HSE06@PBE predicts that Ga6P5N (P31m, no. 157) has a calculated E_gap of 1.48 eV. PBE predicts that the (11-20) surface of NiAs-type CrSb (P63/mmc) (4.0 Å film) has a net magnetization of 1.50 Bohr magnetons per atom.